Q: What does r2SCAN+rVV10 shifted to the HSE06 gap give for orthorhombic NbRb₇As₄ (space group Pmn2₁, #31)?
A: The na(589 nm) is 3.15, the RI at 589 nm (along b) is 3.64 and the refractive index for 589 nm light polarised parallel to the c-axis is 2.95.

Task: estimate the r2SCAN shifted to the HSE06 gap result for KNaZnO2 (space group C2/c).
Answer: principal refractive index at 589 nm (axis close to the bc-plane normal) 1.74, RI at 589 nm (along b) 1.74 and refractive index at 589 nm at 5° to the c axis 1.81

Task: estimate the r2SCAN+rVV10 shifted to the HSE06 gap result for monoclinic ScTl₃S₃ (space group P2₁/m, #11).
Answer: RI at 589 nm (along b) 3.32, refractive index at 589 nm at 41° to the c axis 3.33 and index of refraction at 589 nm along a principal axis tilted 44° from a 3.49

Task: estimate the r2SCAN+rVV10 shifted to the HSE06 gap result for trigonal ErPbNaCl₆ (space group P3̄1c, #163).
Answer: RI at 589 nm (polarization ⊥ c) 1.88 and refractive index for 589 nm light polarised parallel to the c-axis 1.87

Task: estimate the r2SCAN+rVV10 shifted to the HSE06 gap result for monoclinic ScCuSrTe₃ (space group P2₁/m, #11).
Answer: index of refraction at 589 nm along a principal axis tilted 37° from a 3.22, RI at 589 nm (along b) 3.77 and refractive index at 589 nm at 51° to the c axis 4.20

Q: What does r2SCAN+rVV10 shifted to the HSE06 gap give for orthorhombic AlBa₃Sb₃ (space group Cmce, #64)?
A: The na(589 nm) is 3.51, the RI at 589 nm (along b) is 3.55 and the refractive index for 589 nm light polarised parallel to the c-axis is 3.54.

Task: estimate the r2SCAN+U shifted to the HSE06 gap result for orthorhombic GaFeO₃.
Answer: na(589 nm) 2.19, RI at 589 nm (along b) 2.14 and refractive index for 589 nm light polarised parallel to the c-axis 2.13

Q: What does r2SCAN shifted to the HSE06 gap give for orthorhombic NaKP₃ (space group Fmmm, #69)?
A: The na(589 nm) is 3.71, the RI at 589 nm (along b) is 2.80 and the refractive index for 589 nm light polarised parallel to the c-axis is 4.03.

Task: estimate the r2SCAN+rVV10 shifted to the HSE06 gap result for C10H6N2O4S2 (space group P21/c).
Answer: RI at 589 nm (along b) 1.17, refractive index at 589 nm at 14° to the c axis 1.80 and index of refraction at 589 nm along a principal axis tilted 46° from a 2.11

Q: What does r2SCAN+rVV10 shifted to the HSE06 gap give for orthorhombic PtSO₄ (space group Ibam, #72)?
A: The na(589 nm) is 2.01, the RI at 589 nm (along b) is 1.84 and the refractive index for 589 nm light polarised parallel to the c-axis is 2.03.

Task: estimate the r2SCAN shifted to the HSE06 gap + spin-orbit coupling result for tetragonal Pb₂B₂S₅ (space group P4₁2₁2, #92).
Answer: RI at 589 nm (polarization ⊥ c) 3.36 and refractive index for 589 nm light polarised parallel to the c-axis 3.19

Task: estimate the r2SCAN shifted to the HSE06 gap + spin-orbit coupling result for trigonal Bi₄As₂S₃ (space group P3̄m1, #164).
Answer: RI at 589 nm (polarization ⊥ c) 4.84 and refractive index for 589 nm light polarised parallel to the c-axis 5.40

Q: What does r2SCAN+rVV10 shifted to the HSE06 gap give for tetragonal ErGdO₂Br₂ (space group P4mm, #99)?
A: The RI at 589 nm (polarization ⊥ c) is 2.06 and the refractive index for 589 nm light polarised parallel to the c-axis is 1.97.

Task: estimate the r2SCAN+rVV10 shifted to the HSE06 gap result for monoclinic BiHoI₆ (space group C2, #5).
Answer: refractive index at 589 nm normal to the ab plane 2.44, RI at 589 nm (along b) 2.51 and na(589 nm) 2.51

Task: estimate the r2SCAN shifted to the HSE06 gap result for orthorhombic Ag₃Y₂CsS₅ (space group Cmcm, #63).
Answer: na(589 nm) 2.58, RI at 589 nm (along b) 2.60 and refractive index for 589 nm light polarised parallel to the c-axis 2.68

Task: estimate the r2SCAN+rVV10 shifted to the HSE06 gap result for KSmSe2 (space group R-3m).
Answer: RI at 589 nm (polarization ⊥ c) 2.50 and refractive index for 589 nm light polarised parallel to the c-axis 2.31